formula & space group & method & static dielectric constant κ \\
\hline
BaF$_6$Pb & R$\bar{3}$m & DFT (r2SCAN) & 9.7 \\